Simulation summary

[MACE-MPA-0 (machine-learned potential)] Sc2YLaO6 (P4/mmm, No. 123): volume = 13 Å³/atom
[r2SCAN] W2CuLa2Sr2O12 (R-3m, No. 166): volume = 13 Å³/atom